Computed values

LAK on r2SCAN geometries predicts that an O atom (bonded to 2 Ga and 2 Zn; 2.36 Å from the defect) at an O vacancy (charge +2; the missing O was bonded to 1 Ga and 2 Zn; nearest metals Zn at 1.9 Å, Ga at 2.4 Å, Zn at 2.4 Å, Ga at 2.7 Å and Zn at 2.8 Å) in non-crystalline Ga-Zn oxide of metal composition Ga:Zn = 1:1 (remark: such values missed their lab check; a learned potential made the glass) has a ¹⁷O quadrupole coupling constant (C_Q) of -2.72 MHz.
r2SCAN gives an O atom (neighbours Ga at 1.85 Å (which has 4 O), Ga at 1.88 Å (4 O), Ga at 1.97 Å (4 O); 2.48 Å from the defect) at an O vacancy (charge +2; the missing O was bonded to 4 Ga; nearest metals Ga at 2.1 Å, Ga at 2.3 Å, Ga at 2.4 Å, Ga at 2.7 Å and Ga at 3.1 Å) in non-crystalline In-Ga oxide of metal composition In:Ga = 1:5 (remark: such values missed their lab check; a learned potential made the glass; includes a lasting rearrangement of the glass) a ¹⁷O quadrupole coupling constant (C_Q) of 6.81 MHz and an asymmetry η_Q of the quadrupole coupling tensor of 0.22.
r2SCAN gives an O atom (bonded to 4 In; 3.21 Å from the defect) at an O vacancy (charge 0; the missing O was bonded to 4 In; nearest metals In at 1.7 Å, In at 2.2 Å, In at 2.4 Å, In at 2.8 Å and In at 3.3 Å) in non-crystalline In-Ga oxide of metal composition In:Ga = 3:1 (remark: such values missed their lab check; a learned potential made the glass; it may ionize in a larger cell) a ¹⁷O quadrupole coupling constant (C_Q) of 2.67 MHz and an asymmetry η_Q of the quadrupole coupling tensor of 0.59.
r2SCAN predicts that an O atom (bonded to 2 In and 2 Ga; 3.86 Å from the defect) at an O vacancy (charge +2; the missing O was bonded to 1 In and 2 Ga; nearest metals Ga at 2.1 Å, Ga at 2.2 Å, In at 2.3 Å, Ga at 3.2 Å and In at 3.5 Å) in non-crystalline In-Ga oxide of metal composition In:Ga = 2:1 (remark: such values missed their lab check; a learned potential made the glass) has a ¹⁷O quadrupole coupling constant (C_Q) of -2.20 MHz and an asymmetry η_Q of the quadrupole coupling tensor of 0.62.
HSE06 on r2SCAN geometries predicts that an O atom (bonded to 2 Ga; 1.44 Å from the defect) at interstitial H (charge +1; as a hydroxyl; nearest metals Ga at 2.2 Å, Ga at 2.4 Å, Ga at 2.6 Å, Ga at 3.1 Å and Zn at 3.3 Å) in non-crystalline Ga-Zn oxide of metal composition Ga:Zn = 2:1 (remark: such values missed their lab check; a learned potential made the glass) has a ¹⁷O quadrupole coupling constant (C_Q) of 5.54 MHz.
LAK on r2SCAN geometries gives an O atom (bonded to 2 Ga and 1 Zn; 2.89 Å from the defect) at an O vacancy (charge 0; the missing O was bonded to 2 Ga and 1 Zn; nearest metals Ga at 1.6 Å, Ga at 1.7 Å, Zn at 2.7 Å, Ga at 3.4 Å and Zn at 3.5 Å) in non-crystalline In–Ga–Zn oxide with [In]:[Ga]:[Zn] = 2:3:1 (remark: such values missed their lab check; a learned potential made the glass) a ¹⁷O quadrupole coupling constant (C_Q) of 5.58 MHz.
HSE06 on r2SCAN geometries gives an O atom (bonded to 3 Ga and 1 Zn; to 3 Ga without the defect; 3.24 Å from the defect) at an O vacancy (charge 0; the missing O was bonded to 1 In and 2 Ga; nearest metals Ga at 1.6 Å, In at 1.9 Å, Ga at 2.4 Å, Zn at 2.8 Å and In at 3.6 Å) in amorphous In-Ga-Zn oxide (In:Ga:Zn = 1:2:1) (remark: such values missed their lab check; a learned potential made the glass) a ¹⁷O quadrupole coupling constant (C_Q) of 4.92 MHz.
r2SCAN gives an O atom (bonded to 3 In; 2.81 Å from the defect) at an O vacancy (charge 0; the missing O was bonded to 1 In, 1 Ga and 1 Zn; nearest metals Ga at 1.6 Å, In at 1.6 Å, Zn at 2.0 Å, In at 3.3 Å and Zn at 3.4 Å) in non-crystalline In–Ga–Zn oxide with [In]:[Ga]:[Zn] = 2:1:2 (remark: such values missed their lab check; a learned potential made the glass) a ¹⁷O quadrupole coupling constant (C_Q) of 5.09 MHz and an asymmetry η_Q of the quadrupole coupling tensor of 0.55.
HSE06 on r2SCAN geometries predicts that an O atom (bonded to 3 Ga; 2.86 Å from the defect) at an O vacancy with one H 2.3 Å away (charge -1; as H on metal; the missing O was bonded to 3 Ga; the metals nearest to the vacant site are Ga at 1.0 Å, Ga at 1.7 Å, Ga at 3.0 Å, Ga at 3.5 Å and Ga at 3.6 Å) in amorphous Ga2O3 (remark: such values missed their lab check; a learned potential made the glass; metals trap two of the electrons; includes a lasting rearrangement of the glass) has a ¹⁷O quadrupole coupling constant (C_Q) of 5.33 MHz.
r2SCAN predicts that an O atom (bonded to 3 In and 1 Zn; 3.31 Å from the defect) at interstitial H (charge -1; as H on metal; nearest metals Zn at 1.6 Å, In at 1.9 Å, In at 2.8 Å, Ga at 3.1 Å and In at 3.4 Å) in amorphous In-Ga-Zn oxide (In:Ga:Zn = 3:2:1) (remark: such values missed their lab check; a learned potential made the glass; usually not the lowest form at this charge; includes a lasting rearrangement of the glass) has a ¹⁷O quadrupole coupling constant (C_Q) of 2.19 MHz and an asymmetry η_Q of the quadrupole coupling tensor of 0.69.
HSE06 on r2SCAN geometries predicts that an O atom (bonded to 2 In and 1 Zn at 1.82 to 2.10 Å) in amorphous In-Ga-Zn oxide (In:Ga:Zn = 5:1:6) (defect-free, quenched sample 5) (remark: such values missed their lab check; a learned potential made the glass) has a ¹⁷O quadrupole coupling constant (C_Q) of 4.23 MHz.
HSE06 on r2SCAN geometries predicts that an O atom (bonded to 3 Ga at 1.85 to 1.98 Å) in non-crystalline In–Ga–Zn oxide with [In]:[Ga]:[Zn] = 1:4:1 (defect-free, melt-quenched sample 8) (remark: such values missed their lab check; a learned potential made the glass) has a ¹⁷O quadrupole coupling constant (C_Q) of 6.23 MHz.
r2SCAN predicts that an O atom (bonded to 1 In and 2 Ga; 2.80 Å from the defect) at interstitial H (charge +1; as a hydroxyl; nearest metals In at 2.5 Å, Ga at 2.6 Å, In at 2.7 Å, In at 2.7 Å and In at 2.7 Å) in amorphous In-Ga-Zn oxide (In:Ga:Zn = 3:1:1) (remark: such values missed their lab check; a learned potential made the glass) has a ¹⁷O quadrupole coupling constant (C_Q) of 5.11 MHz and an asymmetry η_Q of the quadrupole coupling tensor of 0.42.
HSE06 on r2SCAN geometries predicts that an O atom (bonded to 3 In at 2.05 to 2.10 Å) in amorphous In-Zn oxide (In:Zn = 5:1) (defect-free, quenched sample 7) (remark: such values missed their lab check; a learned potential made the glass) has a ¹⁷O quadrupole coupling constant (C_Q) of 4.73 MHz.
LAK on r2SCAN geometries predicts that an O atom (bonded to 1 In and 2 Ga; 3.35 Å from the defect) at an O vacancy (charge 0; the missing O was bonded to 2 In and 2 Zn; nearest metals Zn at 1.4 Å, In at 1.8 Å, Zn at 2.3 Å, In at 3.1 Å and Zn at 3.2 Å) in amorphous In-Ga-Zn oxide (In:Ga:Zn = 1:3:2) (remark: such values missed their lab check; a learned potential made the glass) has a ¹⁷O quadrupole coupling constant (C_Q) of -2.28 MHz.
LAK on r2SCAN geometries gives an O atom (bonded to 3 In and 1 Zn; 3.92 Å from the defect) at interstitial H (charge -1; as a hydroxyl; nearest metals In at 2.4 Å, In at 2.7 Å, In at 2.7 Å, In at 3.3 Å and In at 3.4 Å) in amorphous In-Zn oxide (In:Zn = 2:1) (remark: such values missed their lab check; a learned potential made the glass; it may ionize in a larger cell; metals trap two of the electrons, and in HSE06 such forms are almost never as stable as charge +1) a ¹⁷O quadrupole coupling constant (C_Q) of -0.90 MHz.
HSE06 on r2SCAN geometries predicts that an O atom (bonded to 2 In and 1 Zn; 3.36 Å from the defect) at an O vacancy (charge +2; the missing O was bonded to 2 In and 1 Zn; nearest metals Zn at 2.3 Å, In at 2.3 Å, In at 2.8 Å, In at 3.1 Å and In at 3.2 Å) in amorphous In-Ga-Zn oxide (In:Ga:Zn = 2:1:3) (remark: such values missed their lab check; a learned potential made the glass) has a ¹⁷O quadrupole coupling constant (C_Q) of 5.97 MHz.
HSE06 on r2SCAN geometries predicts that an O atom (neighbours In at 2.04 Å (which has 4 O), In at 2.07 Å (5 O), In at 2.13 Å (5 O); 2.83 Å from the defect) at an O vacancy (charge +2; the missing O was bonded to 3 In; nearest metals In at 2.3 Å, In at 2.4 Å, In at 3.3 Å, In at 3.4 Å and In at 4.0 Å) in amorphous form of In2O3 (remark: such values missed their lab check; a learned potential made the glass; includes a lasting rearrangement of the glass) has a ¹⁷O quadrupole coupling constant (C_Q) of 5.12 MHz and an asymmetry η_Q of the quadrupole coupling tensor of 0.78.
HSE06 on r2SCAN geometries gives an O atom (bonded to 4 Zn; 3.12 Å from the defect) at an O vacancy holding one H (charge +1; as H on metal; the missing O was bonded to 5 Zn; nearest metals Zn at 1.9 Å, Zn at 2.3 Å, Zn at 2.3 Å, Zn at 2.4 Å and Zn at 2.7 Å) in non-crystalline Ga-Zn oxide of metal composition Ga:Zn = 1:5 (remark: such values missed their lab check; a learned potential made the glass) a ¹⁷O quadrupole coupling constant (C_Q) of 3.13 MHz.
r2SCAN gives an O atom (bonded to 2 Ga and 1 Zn; 2.69 Å from the defect) at an O vacancy holding one H (charge -1; as H on metal; the missing O was bonded to 1 In, 1 Ga and 1 Zn; nearest metals Ga at 1.6 Å, In at 1.9 Å, Zn at 1.9 Å, Ga at 3.2 Å and In at 3.5 Å) in amorphous InGaZnO4 (cooled at 3 K/ps) (remark: such values missed their lab check; a learned potential made the glass; metals trap two of the electrons, and in HSE06 such forms are almost never as stable as charge +1; includes a lasting rearrangement of the glass) a ¹⁷O quadrupole coupling constant (C_Q) of 5.84 MHz and an asymmetry η_Q of the quadrupole coupling tensor of 0.58.
HSE06 on r2SCAN geometries gives an O atom (bonded to 1 In and 2 Ga; 3.73 Å from the defect) at an O vacancy with one H 2.2 Å away (charge -1; as H on metal; the missing O was bonded to 2 In and 2 Ga; the metals nearest to the vacant site are In at 1.5 Å, Zn at 1.7 Å, In at 2.3 Å, Ga at 2.8 Å and Ga at 3.7 Å) in non-crystalline In–Ga–Zn oxide with [In]:[Ga]:[Zn] = 4:2:3 (remark: such values missed their lab check; a learned potential made the glass; metals trap two of the electrons, and in HSE06 such forms are almost never as stable as charge +1; the sign means little, as η is near 1) a ¹⁷O quadrupole coupling constant (C_Q) of 3.35 MHz.
LAK on r2SCAN geometries predicts that an O atom (bonded to 3 Ga; 2.91 Å from the defect) at an O vacancy (charge 0; the missing O was bonded to 3 Ga; nearest metals Ga at 1.5 Å, Ga at 1.6 Å, Ga at 2.8 Å, Ga at 3.1 Å and Ga at 3.7 Å) in amorphous Ga-Zn oxide (Ga:Zn = 5:1) (remark: such values missed their lab check; a learned potential made the glass) has a ¹⁷O quadrupole coupling constant (C_Q) of 5.86 MHz.
HSE06 on r2SCAN geometries predicts that an O atom (bonded to 1 In and 2 Ga at 1.84 to 2.12 Å) (the higher in coupling of 2 such) in non-crystalline In-Ga oxide of metal composition In:Ga = 1:2 (defect-free, melt-quenched sample 4) (remark: such values missed their lab check; a learned potential made the glass; the sign means little, as η is near 1) has a ¹⁷O quadrupole coupling constant (C_Q) of 5.02 MHz.
HSE06 on r2SCAN geometries gives an O atom (bonded to 3 In and 1 Zn; 3.45 Å from the defect) at an O vacancy (charge +2; the missing O was bonded to 2 In and 1 Zn; nearest metals Zn at 1.7 Å, In at 2.5 Å, In at 2.6 Å, In at 3.4 Å and In at 3.5 Å) in non-crystalline In–Ga–Zn oxide with [In]:[Ga]:[Zn] = 10:1:1 (remark: such values missed their lab check; a learned potential made the glass) a ¹⁷O quadrupole coupling constant (C_Q) of 1.94 MHz.
r2SCAN predicts that an O atom (bonded to 2 In and 1 Zn; 3.08 Å from the defect) at an O vacancy (charge +2; the missing O was bonded to 2 In and 2 Zn; nearest metals Zn at 2.4 Å, In at 2.6 Å, Zn at 2.6 Å, In at 2.7 Å and In at 3.3 Å) in non-crystalline In–Ga–Zn oxide with [In]:[Ga]:[Zn] = 5:1:3 (remark: such values missed their lab check; a learned potential made the glass; includes a lasting rearrangement of the glass) has a ¹⁷O quadrupole coupling constant (C_Q) of 4.99 MHz and an asymmetry η_Q of the quadrupole coupling tensor of 0.39.
LAK on r2SCAN geometries predicts that an O atom (bonded to 1 In and 3 Zn; 3.74 Å from the defect) at an O vacancy (charge +2; the missing O was bonded to 4 Zn; nearest metals Zn at 1.9 Å, Zn at 1.9 Å, Zn at 2.1 Å, Zn at 2.3 Å and Zn at 3.4 Å) in non-crystalline In-Zn oxide of metal composition In:Zn = 1:5 (remark: such values missed their lab check; a learned potential made the glass; includes a lasting rearrangement of the glass) has a ¹⁷O quadrupole coupling constant (C_Q) of 1.43 MHz.
HSE06 on r2SCAN geometries gives an O atom (bonded to 3 In and 1 Ga; 2.98 Å from the defect) at interstitial H (charge -1; as a hydroxyl; nearest metals Ga at 2.3 Å, Zn at 2.6 Å, In at 2.7 Å, Ga at 2.8 Å and In at 2.8 Å) in amorphous In-Ga-Zn oxide (In:Ga:Zn = 3:1:2) (remark: such values missed their lab check; a learned potential made the glass; it may ionize in a larger cell; metals trap two of the electrons, and in HSE06 such forms are almost never as stable as charge +1) a ¹⁷O quadrupole coupling constant (C_Q) of 3.85 MHz.
r2SCAN predicts that an O atom (bonded to 2 In and 1 Ga at 1.89 to 2.16 Å) in non-crystalline In-Ga oxide of metal composition In:Ga = 1:1 (defect-free, melt-quenched sample 5) (remark: such values missed their lab check; a learned potential made the glass) has a ¹⁷O quadrupole coupling constant (C_Q) of 5.81 MHz and an asymmetry η_Q of the quadrupole coupling tensor of 0.25.
LAK on r2SCAN geometries predicts that an O atom (bonded to 1 In and 3 Zn; 2.54 Å from the defect) at interstitial H (charge -1; as a hydroxyl; nearest metals Zn at 2.4 Å, In at 2.5 Å, Zn at 2.6 Å, In at 2.7 Å and Zn at 2.7 Å) in non-crystalline In-Zn oxide of metal composition In:Zn = 1:2 (remark: such values missed their lab check; a learned potential made the glass; it may ionize in a larger cell; metals trap two of the electrons, and in HSE06 such forms are almost never as stable as charge +1) has a ¹⁷O quadrupole coupling constant (C_Q) of 2.16 MHz.
LAK on r2SCAN geometries gives an O atom (bonded to 1 Ga and 3 Zn; 3.84 Å from the defect) at an O vacancy holding two H (charge 0; as two H on metals; the missing O was bonded to 4 Zn; nearest metals Zn at 1.8 Å, Zn at 2.1 Å, Zn at 2.4 Å, Zn at 2.8 Å and Ga at 3.4 Å) in non-crystalline In–Ga–Zn oxide with [In]:[Ga]:[Zn] = 1:3:6 (remark: such values missed their lab check; a learned potential made the glass) a ¹⁷O quadrupole coupling constant (C_Q) of 2.88 MHz.
LAK on r2SCAN geometries gives an O atom (bonded to 2 Ga; to 2 Ga and 1 Zn without the defect; 2.27 Å from the defect) at an O vacancy (charge +2; the missing O was bonded to 1 Ga and 2 Zn; nearest metals Ga at 1.9 Å, Zn at 2.6 Å, Zn at 3.0 Å, Ga at 3.0 Å and Zn at 3.6 Å) in non-crystalline Ga-Zn oxide of metal composition Ga:Zn = 1:2 (remark: such values missed their lab check; a learned potential made the glass) a ¹⁷O quadrupole coupling constant (C_Q) of -6.25 MHz.